Crystal; Symmetry; Case; Functional; Remark; Result
orthorhombic CrCoP; Pnma; (001) surface, 9.9 Å thin film; vdW-DF-C09; -; net spin moment 0.6 μ_B/atom
hexagonal Ru₂B₃; P6₃/mmc; Ga dopant on a Ru site, doped with 6.25% gallium; HSE06; -; density of states within about 0.4 eV of the Fermi energy 0.152 states/eV per atom
tetragonal In₃AlAs₄; I4̄2m; neutral vacancy on the In sublattice (site 1 of 2), 40 atoms per supercell, pure elements as reference; r2SCAN; doubtful; defect formation energy 4.1 eV
ZrTiSe4; P2/m; Ru substituting for Ti, 1 in 4; PBEsol; -; "density of states within about 0.4 eV of the Fermi energy 0.395 states/eV per atom; total magnetic moment per cell 0.000 μB; maximum local spin moment 0.000 μB"
tetragonal FeCo₃Ga₂; P4/mmm; (110) surface, 6.0 Å thin film; PBEsol+DMFT; -; "largest persistent d-electron local moment in the paramagnet 2.595 μB; highest instantaneous on-site magnetic moment of the d electrons 2.800 μB"
rhombohedral Li₄BaBi₂; R3̄m; -; HSE12; -; calculated VBM–CBM gap 1.1 eV
tetragonal TaCoNi; I4mm; (100) surface, 7.8 Å thin film; PBEsol; -; E_surf 3.0 J/m2
Hf3TiCr2Ir2; I4mm; -; optPBE-vdW; -; "density of states within about 0.4 eV of the Fermi energy 0.833 states/eV per atom; degree of spin polarisation around E_F -34.05 %; maximum local spin moment 1.000 μB; mixing energy relative to Hf₂CrIr and Ti₂CrIr in the P4/mmm structure 23.14 meV atom⁻¹"
Cd2SnO4; Pbam; neutral Cd interstitial, 28-atom cell; r²SCAN+D3(BJ)-ATM; -; "calculated largest spacing between adjacent energy levels near the Fermi level 0.660 eV; calculated highest occupied to lowest unoccupied eigenvalue gap 0.000 eV"
tetragonal V₂Pt₉Au; P4/mmm; neutral vacancy on the Pt sublattice (site 1 of 4), 24 atoms per supercell, pure elements as reference; r2SCAN; doubtful: it includes the strain energy of another functional's geometry; defect formation energy 0.9 eV
tetragonal V₆CrRu; P4/mmm; -; WC; -; density of states within about 0.4 eV of the Fermi energy 1.053 states/eV per atom
trigonal TiTa₂Mo₆; P3̄1m; -; EAM (force field); -; lowest zone-centre optic mode frequency (negative when imaginary) 87.97 cm-1
cubic ZrCu₄Al; F4̄3m; -; HSE06; -; ΔE_f -0.2 eV atom⁻¹
La3Zn2Ga; Cmmm; neutral Ga vacancy, 24-atom cell; r2SCAN; -; "mean outward NN displacement Δr around the defect -0.002 Å; displacement d_max of the most displaced host atom 0.032 Å"
rhombohedral BaPd₂Au; R3̄m; (112̄0) surface, 9.2 Å thin film; HISS; -; calculated VBM–CBM gap 0.0 eV
hexagonal La₃MnGaSe₇; P6₃; neutral Ga antisite on the La site, 24-atom host supercell; PBEsol; "not the ground state; doubtful: the moment doesn't fit the electron count, so bands are partly filled on this k-mesh"; "total magnetic moment per cell 7.5 μB; maximum local spin moment 3.587 μB"
trigonal InAlSb₂; P3m1; -; r2SCAN; -; "elastic stiffness constant C44 21.69 GPa; ν_VRH 0.270; longitudinal wave velocity of the polycrystalline aggregate 4.136 km s⁻¹; polycrystalline transverse sound velocity 2.321 km s⁻¹; Debye temperature from elastic wave velocities 241.6 K"
orthorhombic HfTi₂AlN; Cmcm; (110) surface, 8.9 Å thin film; r2SCAN; -; "mean distance to the closest neighbouring atom 2.196 Å; vertical distance between the film's topmost and bottommost nuclei 7.655 Å; minimum interatomic distance 1.922 Å"
rhombohedral Bi₂Te₃; R3̄m; Sc dopant on a Bi site, substitution level 1/14; rVV10; -; energy of substitution -2.3 eV
tetragonal SnSe; I4/mmm; (110) surface, 9.1 Å thin film; PBEsol; -; density of states within about 0.2 eV of the Fermi energy 0.130 states/eV per atom
Sb₄Se₅S; -; 2D slab; r²SCAN+D4; -; directional harmonic mean hole mass ⟨1/m_h*⟩⁻¹ 0.561 m_0
tetragonal Sr₈AsP₅; I4̄; neutral vacancy on the Sr sublattice (site 2 of 2), 28 atoms per supercell, pure elements as reference; PET-MAD-S 1.6 (machine-learned potential); -; defect formation energy 4.4 eV
monoclinic Zn₂V₃O₈; C2/m; -; HSE06; -; "unit cell dimension a 10.44 Å; b-axis lattice constant 5.680 Å; cell parameter along the c axis 4.936 Å"
trigonal CdHgSTe; P3m1; neutral Cd antisite on the Te site (site 3 of 3), 36-atom host supercell; HSE03; -; "calculated largest spacing between adjacent energy levels near the Fermi level 0.285 eV; calculated highest occupied to lowest unoccupied eigenvalue gap 0.285 eV; total magnetic moment per cell 0.000 μB; maximum local spin moment 0.000 μB"